Computed values

With r2SCAN on r2SCAN+rVV10 geometries, we obtain for an N atom (in C12H29N3Ta; bonded to C and Ta) of the adsorbed product of the step O-H* + Ta(NtBu)(NEt2)3 → O-Ta(NtBu)(NEt2)2* + HNEt2 on amorphous HfO2 with 6.7 OH per nm² (coverage 0.84 per nm²) (remark: one small patch, and a learned potential made the glass; the product may have lower forms) an atoms-in-molecules (AIM) charge on N in the ground state of -1.27 e, a final-state Bader charge of N, including the core-hole charge of -1.13 e and a Bader electrons gained by the adsorbate upon core-hole creation (overestimates the charge transfer) of 0.17.
Calculations on a surface O atom (bonded to H and Si, and to In of the adsorbate; donating an H bond to O; 0.1 Å below the adsorbate-free surface's top heavy atom) beside intact adsorbed InI3 on α-cristobalite SiO2(101) with 4.9 single silanols per nm² (coverage 0.61 per nm²) with PBEsol ΔSCF on r2SCAN+rVV10 geometries (remark: its lab check passed, but had no case like this) yield an O 1s binding energy (referenced to the vacuum level of the adsorbate-free surface, calibrated to one measured line) of 538.97 eV and an oxygen 1s core-electron binding energy shift (ΔCEBE) from the same level in the substrate of 1.02 eV.
With DD-PBE0 on HSE06 geometries, we obtain for Ru_Zr in monoclinic zirconium(IV) oxide (space group No. 14) (charge +1, spin 3/2, about C1 symmetry, nucleus: O with 1 Ru at 2.04 Å and 3 Zr at 2.21 to 2.51 Å, 2.04 Å from the atom with the most spin) a ¹⁷O isotropic hyperfine coupling constant of -3.46 MHz, an electron–nuclear dipolar coupling constant T for ¹⁷O (A∥ = A_iso + 2T) of 3.45 MHz, a ¹⁷O nuclear quadrupole coupling e²Qq/h of -3.69 MHz and a site spin magnetisation (Voronoi-cell integration) of 0.106 electrons.